Computed values

formula & case & method & remark & anharmonicity-corrected wavenumber (Morse model) [cm^-1] \\
\hline
Si$_3$N$_4$ (amorphous, surface NH$_2$: 4.3 nm⁻², surface NH: 4.3 nm⁻²) & band of the antisymmetric N-H stretch of weakly hydrogen-bonded NH2 bonded to Si (one mode per cell) at the reacting site after the step N-H* + HfCl4 → N-HfCl3* + HCl, cell area 1.2 nm² & r2SCAN+rVV10 & such values missed their lab check in r2SCAN+rVV10; one small patch, and a learned potential made the glass; the product may have lower forms; rough for a hydrogen-bonded group & 3414 \\
hydroxylated monoclinic ZrO2(001), with 7.5 bridging OH per nm² & band of the O-H stretch of hydrogen-bonded OH bonded to two Zr (the higher in wavenumber of 2 such; one mode per cell) at the reacting site after the step O-H* + MoO2Cl2 → O-MoO2Cl* + HCl, 1.1 nm² cell & r2SCAN+rVV10 & such values missed their lab check in r2SCAN+rVV10; the product may have lower forms; rough for a hydrogen-bonded group & 3206 \\
hydroxylated (-111) face of monoclinic-phase HfO$_2$ with singly coordinated OH at 2.3 nm⁻² and bridging OH at 2.3 nm⁻² & band of the O-H stretch of hydrogen-bonded OH bonded to two Hf (the higher in wavenumber of 2 such; one mode per cell) at the reacting site after the step O-H* + MoF6 → O-MoF5* + HF, cell area 1.3 nm² & r2SCAN+rVV10 & such values missed their lab check in r2SCAN+rVV10; other bonds also changed, which the equation doesn't show; the product may have lower forms; rough for a hydrogen-bonded group & 3544 \\
α-cristobalite SiO2(101) with 4.9 single silanols per nm² & band of the O-H stretch of weakly hydrogen-bonded OH bonded to Si (the higher in wavenumber of 2 such; 3 modes per cell) at the reacting site before the step Al-O-H* + HfCl4 → Al-O-HfCl3* + HCl (earlier: AlMe3 monomer binds at O-H and loses Me as CH4, then H2O replaces the grafted group's Me with OH, releasing CH4 (twice)), 1.6 nm² cell & r2SCAN+rVV10 & such values missed their lab check in r2SCAN+rVV10; rough for a hydrogen-bonded group & 3582 \\
(110) face of zinc-blende ZnS covered with one H$_2$S per outermost zinc atom, with one in three molecules dissociated into SH and H & band of the less bonded S-H stretch of hydrogen-bonded SH2 bonded to Zn (one mode per cell) at the reacting site before the step S-H* + SiMe3(NMe2) → S-SiMe3* + HNMe2, cell area 1.2 nm² & r2SCAN+rVV10 & rough for a hydrogen-bonded group & 2306 \\
AlN(10-10) with 1 ML NH$_2$ atop surface Al and 1 ML H atop surface N (one per site) & band of the antisymmetric N-H stretch of hydrogen-bonded NH2 bonded to Al (2 modes per cell) at the reacting site after the step N-H* + N-Hf(NH2)3* → (N)2Hf(NH2)2* + NH3 (earlier: HfCl4 binds at N-H and loses Cl as HCl, then NH3 replaces the grafted group's Cl with NH2, releasing HCl (three times)), cell area 0.9 nm² & r2SCAN+rVV10 & the product may have lower forms; rough for a hydrogen-bonded group & 3397 \\
hydroxylated α-Al$_2$O$_3$(0001) with a bridging OH density of 15.3 nm⁻² & band of the O-H stretch of hydrogen-bonded OH bonded to two Al (the lower in wavenumber of 2 such; one mode per cell) at the reacting site after the step O-H* + SiPh(OMe)3 → O-SiPh(OMe)2* + MeOH, cell area 1.4 nm² & r2SCAN+rVV10 & such values missed their lab check in r2SCAN+rVV10; the product may have lower forms; rough for a hydrogen-bonded group & 3382 \\
hydroxylated h-La$_2$O$_3$(0001) slab carrying 10.0 OH groups per nm² & band of the O-H stretch of weakly hydrogen-bonded OH bonded to three La (the lower in wavenumber of 2 such; one mode per cell), cell area 1.2 nm² & r2SCAN+rVV10 & such values missed their lab check in r2SCAN+rVV10; one of several forms of this termination; rough for a hydrogen-bonded group & 3527 \\